(0 1 0)-oriented Mo2Nb surface (No. 69), thickness t = 4.5 Å
functional: PBEsol
surface energy: 2.8 J/m²

Na2HCl, (11-20) film, about 7 Å thick ({110} on the underlying cubic axes)
functional: HSEsol
calculated smallest direct gap: 4.273 eV

NaFeO2 (C2/m), Hg substituting for Na, 1 in 8
functional: PBEsol
lattice constant a: 5.329 Å
lattice constant b: 2.996 Å
lattice constant c: 5.643 Å
mean distance from the doped site to its 6 nearest neighbours: 2.384 Å
change in volume per atom: 1.711 %

(0 0 1)-oriented FeB-type manganese monoboride surface (No. 62), thickness t = 8.1 Å
functional: r2SCAN
remark: doubtful: it includes the strain energy of another functional's geometry
surface energy: 3.5 J/m²